DFT results

| Compound | System | Method | Remark | Result |
|---|---|---|---|---|
| (0001) surface of β-Si3N4 with 6.0 OH and 6.0 NH groups per square nanometre | reaction O-H* + Hf(NMe2)4 → O-Hf(NMe2)3* + HNMe2 (Hf(NMe2)4 = tetrakis(dimethylamido)hafnium) at a full inhibitor layer of bis(dimethylamino)dimethylsilane (bound by SiMe2(NMe2)2 + H* → SiC4H12N* + C2H7N; 2.0 per nm²), 1.50 nm² cell, gas at 10 Pa | transition-state theory on ωB97M-V//r²SCAN+rVV10 | not checked against measurements; a higher saddle may lie on the way; from a constrained structure, not a true saddle; the slab has a lower form; with estimated vibrations | activation energy for reaction out of the adsorbed state from the Arrhenius equation at 250 °C 2.18 eV; base-10 logarithm of the unimolecular rate constant from the adsorbed state in s⁻¹ at 250 °C -8.7; log10 of the reactive sticking coefficient at 250 °C -22.7 |
| bare (0001) face of ruthenium | reaction HfCp(NMe2)3 → C11H22HfN3* + H* (by C-H scission; HfCp(NMe2)3 = (cyclopentadienyl)tris(dimethylamido)hafnium) at a full inhibitor layer of acetic acid (bound by AcOH → C2H3O2* + ½ H2; 7.6 per nm²), 1.57 nm² cell, gas at 10 Pa | transition-state theory on r²SCAN+rVV10 | not checked against measurements; from a constrained structure, not a true saddle; the inhibitors move aside, over an unknown barrier; with estimated vibrations | activation energy for reaction out of the adsorbed state from the Arrhenius equation at 250 °C 4.17 eV; lg(A/s⁻¹) for the forward reaction of the adsorbed reactant, T = 250 °C 8.4; base-10 logarithm of the unimolecular rate constant from the adsorbed state in s⁻¹ at 250 °C -31.8; log10 of the reactive sticking coefficient at 250 °C -46.3 |
| amorphous HfO2 with 6.7 OH/nm² | reaction [C5H7O2]* + Hf(OtBu)4 → OtBu* + [C5H7O2]Hf(OtBu)3* (Hf(OtBu)4 = tetrakis(tert-butoxo)hafnium) at a full inhibitor layer of acetylacetone (enol) (bound by Hacac + OH* → C5H7O2* + H2O; 3.3 per nm²), 1.19 nm² cell, gas at 10 Pa | transition-state theory on HSE06-D3(BJ)//r²SCAN+rVV10 | not checked against measurements; a higher saddle may lie on the way; an unconfirmed saddle; crowded by its periodic images; one patch of a glass that a learned potential made; with estimated vibrations | activation energy for reaction out of the adsorbed state from the Arrhenius equation at 250 °C 3.61 eV; base-10 logarithm of the unimolecular rate constant from the adsorbed state in s⁻¹ at 250 °C -26.0 |
| methylated a-SiO2 slab modeling SiOCH, bearing 2.8 Si-CH3 groups and 1.4 OH groups per nm² | reaction O-H* + Ru(tmm)(CO)3 → O-Ru(CO)3(tmm·H)* (Ru(tmm)(CO)3 = tricarbonyl(trimethylenemethane)ruthenium) at a full inhibitor layer of butyl(dimethylamino)dimethylsilane (bound by SiMe2(nBu)(NMe2) + H* → SiC6H15* + C2H7N; 0.7 per nm²), 1.45 nm² cell, gas at 10 Pa | transition-state theory on r²SCAN+rVV10 | not checked against measurements; a higher saddle may lie on the way; an unconfirmed saddle; one patch of a glass that a learned potential made; the slab may have a lower form; with estimated vibrations | activation energy for reaction out of the adsorbed state from the Arrhenius equation at 250 °C 1.60 eV; lg(A/s⁻¹) for the forward reaction of the adsorbed reactant, T = 250 °C 13.1; base-10 logarithm of the unimolecular rate constant from the adsorbed state in s⁻¹ at 250 °C -2.3; log10(k_rev/s⁻¹) at 250 °C 4.7; log10 of the forward rate per site in s⁻¹ at 250 °C, ignoring the reverse reaction -10.6 |
| amorphous Al2O3 with 7.2 OH per nm² | reaction [C4H9O3P]H* + MoO2Cl2 → [C4H9O3P]MoOCl2(OH)* at a full inhibitor layer of butylphosphonic acid (bound by BuPO3H2 + OH* → PC4H10O3* + H2O; 5.4 per nm²), 1.11 nm² cell, gas at 10 Pa | transition-state theory on optB88-vdW//r²SCAN+rVV10 | not checked against measurements; an unconfirmed saddle; one patch of a glass that a learned potential made; the reference layer relaxed to a lower form; the slab has a lower form; with estimated vibrations | activation energy for reaction out of the adsorbed state from the Arrhenius equation at 400 °C 1.28 eV; base-10 logarithm of the unimolecular rate constant from the adsorbed state in s⁻¹ at 400 °C 2.8; log10(k_rev/s⁻¹) at 400 °C 6.8; log10 of the forward rate per site in s⁻¹ at 400 °C, ignoring the reverse reaction -6.4 |
| TiN(111) with a full monolayer of O at the next-layer N lattice sites and 1/3 ML H bonded to O | reaction O-H* + MoF6 → O-MoF5* + HF, 0.93 nm² cell, gas at 10 Pa | transition-state theory on rev-vdW-DF2//r²SCAN+rVV10 | this method missed its lab check on sticking probabilities; includes a rearrangement of the surface | activation energy for reaction out of the adsorbed state from the Arrhenius equation at 250 °C 0.90 eV; base-10 logarithm of the unimolecular rate constant from the adsorbed state in s⁻¹ at 250 °C 2.8 |
| bare (111) face of copper | reaction RuO4 → RuO3* + O* at a full inhibitor layer of diethyl sulfide (bound by Et2S → C4H9S* + ½ H2; 2.7 per nm²), less one molecule per cell,, 1.48 nm² cell, gas at 10 Pa | transition-state theory on r²SCAN+rVV10 | not checked against measurements; with estimated vibrations | activation energy for reaction out of the adsorbed state from the Arrhenius equation at 250 °C 0.86 eV; lg(A/s⁻¹) for the forward reaction of the adsorbed reactant, T = 250 °C 13.2; base-10 logarithm of the unimolecular rate constant from the adsorbed state in s⁻¹ at 250 °C 4.9; log10(k_rev/s⁻¹) at 250 °C 10.0; log10 of the forward rate per site in s⁻¹ at 250 °C, ignoring the reverse reaction 4.2 |
| bare Mo(110) | reaction Mo(PhEt)2 → C16H19Mo* + H* (by C-H scission; Mo(PhEt)2 = bis(ethylbenzene)molybdenum) at a full inhibitor layer of pyridine (bound by pyridine → C5H4N* + ½ H2; 4.6 per nm²), less one molecule per cell,, 1.54 nm² cell, gas at 10 Pa | transition-state theory on r²SCAN+rVV10 | not checked against measurements; a spectator ligand has slipped on or left its metal; with estimated vibrations | activation energy for reaction out of the adsorbed state from the Arrhenius equation at 250 °C 1.54 eV; lg(A/s⁻¹) for the forward reaction of the adsorbed reactant, T = 250 °C 12.5; base-10 logarithm of the unimolecular rate constant from the adsorbed state in s⁻¹ at 250 °C -2.4; log10(k_rev/s⁻¹) at 250 °C 1.0 |